tetragonal Ra$_2$Cu$_2$CmNbO$_8$ [P4/mmm]
functional: r2SCAN
in-plane (ab) electron effective mass: 0.71 m0
electron effective mass along [001]: 9.9 m0

triclinic Ba$_3$PbV$_4$O$_{14}$ [P$\bar{1}$]
functional: r2SCAN
electron effective mass at 17° from the a axis: 5.4 m0
electron effective mass at 18° from the normal to the ac plane: 15 m0

orthorhombic Ra$_2$PoF$_8$ [Imm2]
functional: r2SCAN
m$_e$* along a: 2.0 m0
electron effective mass along [001]: 2.8 m0
conduction-band effective mass along b: 22 m0

rhombohedral BiNiO$_3$ [R3]
functional: r²SCAN+U
in-plane (ab) electron effective mass: 1.6 m0
electron effective mass along [001]: 3.6 m0

monoclinic YFe$_2$Br$_8$ [Cm]
functional: r²SCAN+U+rVV10
conduction-band effective mass along b: 14 m0
electron effective mass along [001]: 16 m0

triclinic C$_{18}$S$_2$F$_{10}$ [P$\bar{1}$]
functional: r²SCAN+rVV10
electron effective mass along a direction 10° from [1$\bar{1}$0]: 1.4 m0
electron effective mass along a direction 11° from [110]: 3.3 m0
effective electron mass along c*: 40 m0

orthorhombic Tl$_2$GeF$_4$ [Fmm2]
functional: r2SCAN
m$_e$* along a: 0.28 m0
electron effective mass along [001]: 0.61 m0
conduction-band effective mass along b: 2.7 m0

YbY2S4 [I-42d]
functional: r2SCAN
in-plane (ab) electron effective mass: 0.60 m0
electron effective mass along [001]: 0.69 m0

triclinic TeSO$_5$ [P$\bar{1}$]
functional: r²SCAN+rVV10
electron effective mass at 13° from the normal to the ac plane: 4.0 m0
electron effective mass at 13° from the a axis: 8.1 m0
m$_e$* at 13° from the ab-plane normal: 12 m0

LaAu(CO3)2 [C2/c]
functional: r2SCAN
electron effective mass along a direction 18° from [101]: 0.74 m0
conduction-band effective mass along b: 2.0 m0
electron effective mass along a direction 3° from [10$\bar{1}$]: 2.4 m0

triclinic K$_2$Ru(OH)$_6$ [P$\bar{1}$]
functional: r2SCAN
m$_e$* along a: 3.9 m0
electron effective mass along a direction 2° from [01$\bar{1}$]: 35 m0

FrLiSe [P4/nmm]
functional: r²SCAN+rVV10
in-plane (ab) electron effective mass: 0.25 m0
electron effective mass along [001]: 0.24 m0